(0001) face of beta-Si$_{3}$N$_{4}$ bearing 6.0 NH$_{2}$ and 6.0 NH species per square nanometre, N atom (in C8H21N3Ta; bonded to C and Ta) of the adsorbed product of the step N-Ta(NtBu)(NEt2)2* + NH3 → N-Ta(NtBu)(NH2)(NEt2)* + HNEt2 (earlier: Ta(NtBu)(NEt2)3 binds at N-H and loses NEt2 as HNEt2), surface coverage 0.67 nm⁻² / r²SCAN on r²SCAN+rVV10 geometries (remark: the product may have lower forms) / Bader charge on N in the ground state -1.31 e / Bader charge of N with the core hole (hole charge included) -1.15 e / adsorbate Bader electron gain in the core-hole state (overstates charge transfer) 0.19
pristine GaN (10$\bar{1}$0) facet, N atom (bonded to 2 C, and to Ga of the surface) of intact adsorbed pyridine, surface coverage 1.01 nm⁻² / r²SCAN on r²SCAN+rVV10 geometries / Bader charge on N in the ground state -1.37 e
fluorine-terminated m-HfO$_{2}$(001) with a bridging F density of 7.6 nm⁻², N atom (bonded to 2 C and Si) of intact adsorbed SiMe2(NMe2)2, surface coverage 0.95 nm⁻² / r²SCAN on r²SCAN+rVV10 geometries (remark: one of several forms of this termination; the surface is metastable, as it has a lower form) / Bader charge on N in the ground state -1.55 e / Bader charge of N with the core hole (hole charge included) -1.33 e / adsorbate Bader electron gain in the core-hole state (overstates charge transfer) 0.10
2H-aluminum nitride, germanium-for-aluminum substitution paired with an yttrium-for-aluminum substitution, q = +1 / r²SCAN / Bader atomic charge at a single N site (distance to defect centre: 1.2 Å) -2.04 e / Bader atomic charge at a single N site (distance to defect centre: 2.4 Å) -2.14 e / Bader atomic charge at a single N site (distance to defect centre: 2.5 Å) -2.15 e / mean Bader charge per atom for 2 N atoms lying 2.7 Å from the defect center -2.29 e / Bader charge of one N atom 3.3 Å from the defect center (lower value of the 2 types at that distance) -2.41 e / net Bader charge of one nitrogen atom located 3.3 Å from the center of the defect, for the higher-valued of 2 kinds of site there -2.14 e
pristine TiN (100) facet, surface N atom (bonded to 5 Ti, and to Si of the adsorbate; 0.3 Å above the adsorbate-free surface's top heavy atom) beside intact adsorbed SiMe2Cl2, surface coverage 0.86 nm⁻² / r²SCAN on r²SCAN+rVV10 geometries (remark: partly dissociated, with a bond stretched by over 18%; at best metastable, as a reacted form is lower) / Bader charge on N in the ground state -2.08 e / Bader charge of N with the core hole (hole charge included) -1.65 e
clean Cu(111), N atom (bonded to 2 C and Ge, and to Cu of the surface) of intact adsorbed Ge(NMe2)4, surface coverage 1.14 nm⁻² / r²SCAN on r²SCAN+rVV10 geometries (remark: the hole is probably overscreened in this small cell) / Bader charge of N with the core hole (hole charge included) -1.16 e / adsorbate Bader electron gain in the core-hole state (overstates charge transfer) 0.45